With mTASK, we obtain for TeSeO₄ (Pmc2₁, #26) a CBM effective mass of 0.90 mₑ.
Calculations on CdAg₂SiS₃Te (Cm, #8) with r2SCAN+SOC yield a CBM effective mass of 0.18 mₑ.
With DFT-PBEsol, we obtain for CuLi₅O₄ (P1̄, #2) (remark: doubtful) a CBM effective mass of 1.40 mₑ.
Calculations on a free-standing 2D crystal of Bi₂Sb₂STe₅ (P2/m, #10) (2-layer stack) with r2SCAN+rVV10 yield a CBM effective mass of 0.11 mₑ.